DFT results

Cs₅BaI₈ (No. 82) by r2SCAN+rVV10 -> total DOS at the Fermi energy calculated with SOC 0.73 per eV per atom
Mg₂IrZn (No. 63) by r²SCAN -> total DOS at the Fermi energy calculated with SOC 0.33 per eV per atom, atomization energy per atom with SOC 3.22 eV/atom
Ta4Nb3Pt (P4/mmm) by r²SCAN -> total DOS at the Fermi energy calculated with SOC 0.63 per eV per atom, atomization energy per atom with SOC 7.04 eV/atom
CrFePt₂ (No. 119) by r²SCAN -> total DOS at the Fermi energy calculated with SOC 0.67 per eV per atom, atomization energy per atom with SOC 4.91 eV/atom